Computed values

Sb₄SiTe₇ in P3̄m1, #164, V_{Te}⁰, 2c position, (x, y, z) = (0, 0, 0.22), tellurium-rich environment by r²SCAN+rVV10 → formation energy 1.39 eV